Compound & Space group & Functional & Remark & Energy of mixing from LaCuO2 and YCuO2 in the R-3m structure [meV/atom] \\
\hline
LaY2Cu3O6 & C2/m & N12 & doubtful: it includes the strain energy of another functional's geometry & 9.421 \\